Simulation summary

DFT-r2SCAN gives Ni₄RuTa (F-43m) a density of states within about 0.2 eV of the Fermi level of 0.941 states/eV per atom, a spin polarisation near the Fermi level of -26.25 % and a largest spin moment on one atom of 0.633 μB.
DFT-PBEsol predicts that GaPd (Pm-3m) has a density of states within about 0.2 eV of the Fermi level of 0.329 states/eV per atom and a mean Fermi velocity of 8.887 10⁵ m/s.
vdW-DF-cx gives ordered Ta₀.₁₂₅Nb₀.₈₇₅ (P4/mmm) a density of states within about 0.2 eV of the Fermi level of 1.540 states/eV per atom.
DFT (LDA) predicts that AlCa₂Ba (P4/mmm) has a density of states within about 0.2 eV of the Fermi level of 1.175 states/eV per atom and a mean Fermi velocity of 2.944 10⁵ m/s.
AM05 predicts that NbWCN (Pmma) (at the lattice parameters of TaNbCN) has a density of states within about 0.2 eV of the Fermi level of 0.294 states/eV per atom.
DFT-r2SCAN gives Al₂ZnPt₅ (Cmmm) a density of states within about 0.2 eV of the Fermi level of 0.159 states/eV per atom.
DFT (LDA) predicts that AgNi₃Ru₂ (P4/mmm) has a density of states within about 0.2 eV of the Fermi level of 1.295 states/eV per atom.
r²SCAN+D3(BJ)-ATM predicts that Ta3W (Immm) has a density of states within about 0.2 eV of the Fermi level of 0.876 states/eV per atom and a mean Fermi velocity of 5.229 10⁵ m/s.
DFT-r2SCAN gives FeTa₃ (P4/mmm) a density of states within about 0.2 eV of the Fermi level of 0.703 states/eV per atom, a mean Fermi velocity of 4.934 10⁵ m/s, a spin polarisation near the Fermi level of 22.65 % and a largest spin moment on one atom of 1.642 μB.
LAK gives PtB (P-3m1) a density of states within about 0.2 eV of the Fermi level of 0.082 states/eV per atom.
DFT-r2SCAN gives ZnIn (C2/m) a density of states within about 0.2 eV of the Fermi level of 0.312 states/eV per atom, a mean Fermi velocity of 14.53 10⁵ m/s, a Drude plasma energy (mean over directions) of 10.08 eV and a resistivity times mean free path, ρλ (mean over directions) of 7.895 10⁻¹⁶ Ω m².
DFT-PBEsol gives PtMoHf₂ (Fm-3m) a density of states within about 0.2 eV of the Fermi level of 0.350 states/eV per atom, a mean Fermi velocity of 4.505 10⁵ m/s, a shear modulus (Hill average) of 90.07 GPa, a Young's modulus (Hill average) of 234.3 GPa, an elastic constant C11 of 327.5 GPa and an elastic constant C12 of 130.6 GPa.
rSCAN predicts that SrAu2AgZn2 (P-3m1) has a density of states within about 0.2 eV of the Fermi level of 0.347 states/eV per atom.
DFT (LDA) gives RhYPO (P4/nmm) a density of states within about 0.2 eV of the Fermi level of 0.506 states/eV per atom.
DFT (LDA) gives Pt₅Cr (P-62m) (remark: not the ground state) a density of states within about 0.2 eV of the Fermi level of 1.445 states/eV per atom, a spin polarisation near the Fermi level of 48.27 % and a largest spin moment on one atom of 2.039 μB.
DFT-HSE06 predicts that VWN (P31m) has a density of states within about 0.2 eV of the Fermi level of 0.485 states/eV per atom.
DFT-PBEsol predicts that BaNiRhP2 (I-4m2) has a density of states within about 0.2 eV of the Fermi level of 0.840 states/eV per atom, a shear modulus (Hill average) of 27.94 GPa, a Young's modulus (Hill average) of 75.53 GPa, an elastic constant C11 of 152.0 GPa, an elastic constant C12 of 39.19 GPa and an elastic constant C13 of 65.73 GPa.
OFR2 gives SnAuHf₄N₂ (P-6m2) a density of states within about 0.2 eV of the Fermi level of 0.362 states/eV per atom.
DFT-HSE06 gives SrCd2Ge2 (I4/mmm) a density of states within about 0.2 eV of the Fermi level of 0.353 states/eV per atom.
DFT-r2SCAN predicts that CuNiY₂C (P4/mmm) has a density of states within about 0.2 eV of the Fermi level of 0.582 states/eV per atom, a Drude plasma energy (mean over directions) of 4.454 eV, a Drude plasma energy (in the basal plane) of 3.819 eV, a Drude plasma energy (along c) of 5.509 eV, a resistivity times mean free path, ρλ (mean over directions) of 12.16 10⁻¹⁶ Ω m² and a resistivity times mean free path, ρλ (in the basal plane) of 16.98 10⁻¹⁶ Ω m².
HSE12 gives Co₂ZrCa (P4/mmm) (remark: doubtful) a density of states within about 0.2 eV of the Fermi level of 0.485 states/eV per atom.
DFT-PBEsol predicts that L21 TiRh₂Mn has a density of states within about 0.2 eV of the Fermi level of 0.343 states/eV per atom, a mean Fermi velocity of 3.631 10⁵ m/s, a spin polarisation near the Fermi level of -19.23 % and a largest spin moment on one atom of 3.753 μB.
AM05 predicts that RhPt2Al2 (P-3m1) has a density of states within about 0.2 eV of the Fermi level of 0.217 states/eV per atom.
DFT-r2SCAN predicts that ordered GaP₀.₂₅Sb₀.₇₅ (Cm) (biaxially strained by -2.4% in the (001) plane, cell otherwise fixed) has a density of states within about 0.2 eV of the Fermi level of 0.014 states/eV per atom, an energy relative to the unstrained cell of 14.22 meV/atom and a mean in-plane stress, positive in tension of -3.784 GPa.
BEEF-vdW predicts that Hf₃CN₂ (Immm) has a density of states within about 0.2 eV of the Fermi level of 0.260 states/eV per atom.
rMGGAC predicts that AlGa₄N₂As₃ (R3m) has a density of states within about 0.2 eV of the Fermi level of 0.064 states/eV per atom.
rSCAN predicts that BaMg2Cu2 (I4/mmm) has a density of states within about 0.2 eV of the Fermi level of 0.544 states/eV per atom.
DFT-HSE06 gives Lu₃MgO (Pm-3m) (+1% biaxial strain parallel to (111)) a density of states within about 0.2 eV of the Fermi level of 0.460 states/eV per atom, an energy relative to the unstrained cell of 2.115 meV/atom and a mean in-plane stress, positive in tension of 1.564 GPa.
DFT-r2SCAN predicts that GaZn₂Lu₃ (P4/mmm) (at the lattice parameters of Y₃Zn₂Ga) has a density of states within about 0.2 eV of the Fermi level of 0.627 states/eV per atom, a Drude plasma energy (mean over directions) of 4.402 eV, a Drude plasma energy (in the basal plane) of 4.500 eV, a Drude plasma energy (along c) of 4.197 eV, a resistivity times mean free path, ρλ (mean over directions) of 14.09 10⁻¹⁶ Ω m² and a resistivity times mean free path, ρλ (in the basal plane) of 13.42 10⁻¹⁶ Ω m².
DFT-r2SCAN gives HfIrCu (Cmcm) (-2.25% biaxial strain in the (010) plane) a density of states within about 0.2 eV of the Fermi level of 0.509 states/eV per atom, an energy relative to the unstrained cell of 14.92 meV/atom and a mean in-plane stress, positive in tension of -6.820 GPa.
DFT-PBEsol gives CoMoNb₂ (P4/mmm) (+2.4% axial strain in the [001] direction) a density of states within about 0.2 eV of the Fermi level of 0.918 states/eV per atom, a mean Fermi velocity of 2.862 10⁵ m/s, a spin polarisation near the Fermi level of 14.24 %, a largest spin moment on one atom of 0.871 μB, an energy relative to the unstrained cell of 6.815 meV/atom and a uniaxial stress, positive in tension of 5.760 GPa.
DFT-PBEsol gives V4ZnCuC2 (P-6m2) (remark: doubtful: the average over energy may be far from the value at the Fermi level itself, and can even change the other way) a density of states within about 0.2 eV of the Fermi level of 0.712 states/eV per atom.